First-principles data

Compound & Space group & Theory & Calculated density [g/cm³] & Mean nearest-neighbour (NN) spacing [angstrom] & Lattice parameter along the a axis [angstrom] & Average of the 8 shortest interatomic distances from the Ni site [angstrom] \\
\hline
cubic Ga$_2$NiLi & Fm$\bar{3}$m, No. 225 & DFT (PBEsol) & 6.883 & 2.523 & 5.828 & 2.523 \\